Simulation summary

ZnCdGa4O8 in F-43m was studied in r2SCAN, where its energy of mixing from ZnGa2O4 and CdGa2O4 in the Fd-3m structure equals 15.79 meV/atom.